{"formula": "bare Ru(0001)", "case": "reaction [C4H9S]* + AlMe3 → Me* + [C4H9S]AlMe2 (AlMe3 = trimethylaluminium) at a full inhibitor layer of butanethiol (bound by BuSH → C4H9S* + ½ H2; 5.7 per nm²), 1.57 nm² cell, gas at 10 Pa", "xc": "transition-state theory on rev-vdW-DF2//r2SCAN+rVV10", "remark": "not checked against measurements; from a constrained structure, not a true saddle; the top may be a constrained point on the way into the layer; with estimated vibrations", "log10 of the net rate per site in s⁻¹, ignoring competing reactions (150 °C)": -22.0, "log10 of the net rate per site in s⁻¹, ignoring competing reactions (250 °C)": -17.8, "log10 of the net rate per site in s⁻¹, ignoring competing reactions (350 °C)": -14.9}
{"formula": "amorphous TiO2 with 4.1 OH per nm²", "case": "H2 adsorbed on a full inhibitor layer of (dimethylamino)trimethylsilane (bound by SiMe3(NMe2) + H* → SiC3H9* + C2H7N; 3.4 per nm²), 1.46 nm² cell, gas at 10 Pa", "xc": "transition-state theory on rev-vdW-DF2//r2SCAN+rVV10", "remark": "r2SCAN+rVV10 missed its lab check on layers' densities and losses; one patch of a glass that a learned potential made", "log10 of the equilibrium fractional coverage by the intact molecule, ignoring reactions (250 °C)": -8.3}
{"formula": "cubic diamond (carbon)", "case": "substitutional F (F_C), charge state -1, 2 unpaired electrons", "xc": "HSE06 (partly with r2SCAN force constants) + T-matrix", "remark": "not checked against measurements; leaves out scattering by the defect's spin or reorientation; from a small supercell, whose images affect the defect strongly", "resonant phonon-scattering frequency [THz]": 7.2}
{"formula": "amorphous InGaZnO_x (In/Ga/Zn molar ratio 1/2/1)", "case": "Ga atom (bonded to 4 O; 3.76 Å from the defect) at an O vacancy (charge +2; the missing O was bonded to 2 Ga and 1 Zn; nearest metals Zn at 2.1 Å, Ga at 2.7 Å, Ga at 2.9 Å, Ga at 3.3 Å and Ga at 3.3 Å)", "xc": "r2SCAN", "remark": "not checked against measurements; a learned potential made the glass; includes a lasting rearrangement of the glass; without the cell's charged background, about 0.2 eV higher per unit of positive charge; with the core hole its sign may differ", "initial-state Ga 1s binding-energy shift (relative to its element's mean in the defect-free film) [eV]": 0.09, "initial-state Ga 1s binding-energy shift (relative to the same atom without the defect) [eV]": 0.14}